Calculated properties

Calculations on Zr$_{2}$OsSi$_{2}$ [P4/mbm] with r²SCAN yield a mean Bader basin volume V$_{Bader}$ of Zr of 13.9 Å3, a mean Bader basin volume V$_{Bader}$ of Os of 23.3 Å3 and a mean Bader basin volume V$_{Bader}$ of Si of 16.1 Å3.
With r²SCAN, we obtain for FeNi$_{3}$Cu$_{4}$ [C2/m] a mean Bader basin volume V$_{Bader}$ of Fe of 10.6 Å3, a mean Bader basin volume V$_{Bader}$ of Ni of 11.3 Å3 and a mean Bader basin volume V$_{Bader}$ of Cu of 11.2 Å3.
Calculations on Y$_{2}$Zn$_{5}$Al [Cmcm] with r²SCAN yield a mean Bader basin volume V$_{Bader}$ of Y of 16.7 Å3, a mean Bader basin volume V$_{Bader}$ of Zn of 19.3 Å3 and a mean Bader basin volume V$_{Bader}$ of Al of 20.4 Å3.
Calculations on BaPd$_{4}$Ga$_{4}$ [I4/m] with r²SCAN yield a mean Bader basin volume V$_{Bader}$ of Ba of 28.2 Å3, a mean Bader basin volume V$_{Bader}$ of Pd of 20.2 Å3 and a mean Bader basin volume V$_{Bader}$ of Ga of 16.7 Å3.
Calculations on Ra2ScIrO6 [Fm-3m] with r²SCAN yield a mean Bader basin volume V$_{Bader}$ of Ra of 23.4 Å3, a mean Bader basin volume V$_{Bader}$ of Sc of 8.5 Å3, a mean Bader basin volume V$_{Bader}$ of Ir of 11.2 Å3 and a mean Bader basin volume V$_{Bader}$ of O of 12.3 Å3.
With r2SCAN+rVV10, we obtain for C$_{6}$H$_{12}$N$_{10}$O$_{3}$ [P$\bar{1}$] a mean Bader basin volume V$_{Bader}$ of C of 5.9 Å3, a mean Bader basin volume V$_{Bader}$ of H of 3.3 Å3, a mean Bader basin volume V$_{Bader}$ of O of 17.6 Å3 and a mean Bader basin volume V$_{Bader}$ of N of 14.9 Å3.
With r2SCAN+rVV10, we obtain for Lu$_{2}$Te$_{3}$ [Fddd] a mean Bader basin volume V$_{Bader}$ of Lu of 15.6 Å3 and a mean Bader basin volume V$_{Bader}$ of Te of 43.7 Å3.
With r2SCAN+rVV10, we obtain for TlLaIn$_{2}$Cl$_{6}$ [R3] a mean Bader basin volume V$_{Bader}$ of Tl of 31.9 Å3, a mean Bader basin volume V$_{Bader}$ of La of 21.7 Å3, a mean Bader basin volume V$_{Bader}$ of In of 31.8 Å3 and a mean Bader basin volume V$_{Bader}$ of Cl of 32.3 Å3.
With r²SCAN, we obtain for elpasolite Cs2KInF6 [Fm-3m] a mean Bader basin volume V$_{Bader}$ of Cs of 35.3 Å3, a mean Bader basin volume V$_{Bader}$ of K of 17.9 Å3, a mean Bader basin volume V$_{Bader}$ of In of 10.9 Å3 and a mean Bader basin volume V$_{Bader}$ of F of 16.5 Å3.
With r²SCAN, we obtain for Ta3Ru [P4/mmm] a mean Bader basin volume V$_{Bader}$ of Ta of 16.1 Å3 and a mean Bader basin volume V$_{Bader}$ of Ru of 19.0 Å3.
Calculations on Sr2BiScO6 [P21/c] with r²SCAN yield a mean Bader basin volume V$_{Bader}$ of Sr of 16.4 Å3, a mean Bader basin volume V$_{Bader}$ of Bi of 12.0 Å3, a mean Bader basin volume V$_{Bader}$ of Sc of 8.3 Å3 and a mean Bader basin volume V$_{Bader}$ of O of 14.2 Å3.
Calculations on monoclinic 6H-perovskite Ba$_{3}$CaIr$_{2}$O$_{9}$ with r²SCAN yield a mean Bader basin volume V$_{Bader}$ of Ba of 23.1 Å3, a mean Bader basin volume V$_{Bader}$ of Ca of 10.5 Å3, a mean Bader basin volume V$_{Bader}$ of Ir of 10.9 Å3 and a mean Bader basin volume V$_{Bader}$ of O of 13.1 Å3.